Computed values

With r2SCAN on r2SCAN+rVV10 geometries, we obtain for an oxygen vacancy located in the (100) 180° domain wall of tetragonal BaTiO₃ (with a and b clamped to SrTiO3, charge +2, defect at (0.5, 0, 0.5) of the non-polar parent's cell, one defect per 65 Å² of wall, wall moving held flat) (remark: not checked against measurements) a barrier for the same area of wall without the defect of 0.312 eV.